DFT results

r2SCAN meta-GGA run on InMg3C in Pm-3m finished: resistivity ρ at 300 K = 10.0 μΩ cm